crystal	space group	theory	result
CeRhPb	No. 189	r²SCAN	mean Bader atomic volume of cerium 20.9 Å³; mean Bader atomic volume of rhodium 22.9 Å³; mean Bader atomic volume of lead 25.3 Å³
La4Bi2AsS	Imma	r²SCAN+rVV10	mean Bader atomic volume of lanthanum 24.1 Å³; mean Bader atomic volume of bismuth 44.4 Å³; mean Bader atomic volume of arsenic 36.3 Å³; mean Bader atomic volume of sulfur 31.7 Å³
ordered Hf₀.₇₅Ti₀.₂₅N	No. 221	r²SCAN	mean Bader atomic volume of hafnium 10.8 Å³; mean Bader atomic volume of titanium 8.8 Å³; mean Bader atomic volume of nitrogen 12.0 Å³
Cs₂MgHg₂Te₄	No. 12	r²SCAN+rVV10	mean Bader atomic volume of cesium 38.9 Å³; mean Bader atomic volume of magnesium 7.7 Å³; mean Bader atomic volume of mercury 26.5 Å³; mean Bader atomic volume of tellurium 46.0 Å³
NaLuPo₂	No. 166	r²SCAN+rVV10	mean Bader atomic volume of sodium 10.3 Å³; mean Bader atomic volume of lutetium 16.8 Å³; mean Bader atomic volume of polonium 51.1 Å³
Sr3Ag3Zn	C2/m	r²SCAN	mean Bader atomic volume of strontium 22.7 Å³; mean Bader atomic volume of silver 36.4 Å³; mean Bader atomic volume of zinc 23.9 Å³
Ti₉Ni₂Ru₁₈B₈	No. 127	r²SCAN	mean Bader atomic volume of titanium 9.2 Å³; mean Bader atomic volume of nickel 10.9 Å³; mean Bader atomic volume of ruthenium 16.2 Å³; mean Bader atomic volume of boron 7.3 Å³
V6SiSb	Pm-3	r²SCAN	mean Bader atomic volume of vanadium 11.8 Å³; mean Bader atomic volume of silicon 17.9 Å³; mean Bader atomic volume of antimony 22.0 Å³
Cs2RbCrO4	C2	r²SCAN+U	mean Bader atomic volume of cesium 36.6 Å³; mean Bader atomic volume of rubidium 27.9 Å³; mean Bader atomic volume of chromium 7.9 Å³; mean Bader atomic volume of oxygen 18.6 Å³
PdGe₁₂Si₁₆P₃	No. 1	r²SCAN	mean Bader atomic volume of palladium 22.5 Å³; mean Bader atomic volume of germanium 22.3 Å³; mean Bader atomic volume of silicon 19.2 Å³; mean Bader atomic volume of phosphorus 23.1 Å³
Ba₃SrCa₂S₆	No. 12	r²SCAN+rVV10	mean Bader atomic volume of barium 26.6 Å³; mean Bader atomic volume of strontium 18.9 Å³; mean Bader atomic volume of calcium 14.2 Å³; mean Bader atomic volume of sulfur 35.3 Å³
YNiSb	F-43m	r²SCAN	mean Bader atomic volume of yttrium 15.4 Å³; mean Bader atomic volume of nickel 17.1 Å³; mean Bader atomic volume of antimony 30.9 Å³
C₂₂H₂₆F₆N₆O₈PtS₂	No. 2	r²SCAN+rVV10	mean Bader atomic volume of nitrogen 13.7 Å³; mean Bader atomic volume of hydrogen 5.5 Å³; mean Bader atomic volume of platinum 20.7 Å³; mean Bader atomic volume of carbon 9.2 Å³; mean Bader atomic volume of oxygen 16.8 Å³; mean Bader atomic volume of sulfur 4.8 Å³
ordered Hf₀.₅Zr₀.₅Fe	No. 225	r²SCAN	mean Bader atomic volume of hafnium 14.4 Å³; mean Bader atomic volume of zirconium 13.9 Å³; mean Bader atomic volume of iron 17.4 Å³
HfTi₂Ga	No. 123	r²SCAN	mean Bader atomic volume of hafnium 19.0 Å³; mean Bader atomic volume of titanium 14.0 Å³; mean Bader atomic volume of gallium 23.0 Å³
benzene chromium tricarbonyl	No. 11	r²SCAN+rVV10	mean Bader atomic volume of chromium 8.9 Å³; mean Bader atomic volume of hydrogen 5.9 Å³; mean Bader atomic volume of carbon 10.5 Å³; mean Bader atomic volume of oxygen 19.1 Å³
ordered Ba₀.₅Sr₀.₅Si₂	No. 20	r²SCAN	mean Bader atomic volume of barium 26.4 Å³; mean Bader atomic volume of strontium 20.1 Å³; mean Bader atomic volume of silicon 25.0 Å³
Ba₂ThTcO₆	No. 225	r²SCAN	mean Bader atomic volume of barium 23.7 Å³; mean Bader atomic volume of thorium 16.9 Å³; mean Bader atomic volume of technetium 10.5 Å³; mean Bader atomic volume of oxygen 13.9 Å³
Ag₅Ga₂Sn₂	No. 2	r²SCAN	mean Bader atomic volume of silver 19.1 Å³; mean Bader atomic volume of gallium 16.7 Å³; mean Bader atomic volume of tin 24.5 Å³
CrMn5Fe2	I4/mmm	r²SCAN	mean Bader atomic volume of chromium 12.8 Å³; mean Bader atomic volume of manganese 13.0 Å³; mean Bader atomic volume of iron 14.0 Å³
Sr₄PtTi₃O₁₂	No. 83	r²SCAN	mean Bader atomic volume of strontium 15.4 Å³; mean Bader atomic volume of platinum 11.7 Å³; mean Bader atomic volume of titanium 6.7 Å³; mean Bader atomic volume of oxygen 12.2 Å³
Zn₄Ga₂Al₃	No. 156	r²SCAN	mean Bader atomic volume of zinc 15.9 Å³; mean Bader atomic volume of gallium 17.7 Å³; mean Bader atomic volume of aluminum 14.8 Å³
cesium cadmium bromide	No. 194	r²SCAN+rVV10	mean Bader atomic volume of cesium 39.5 Å³; mean Bader atomic volume of cadmium 16.4 Å³; mean Bader atomic volume of bromine 37.4 Å³
Ba₂Ag₆ZnGa	No. 166	r²SCAN	mean Bader atomic volume of barium 30.0 Å³; mean Bader atomic volume of silver 25.4 Å³; mean Bader atomic volume of zinc 18.5 Å³; mean Bader atomic volume of gallium 17.8 Å³